tetragonal LiBa4HgTlF (#129) | r2SCAN | magnetic moment per atom 0.04 μB/atom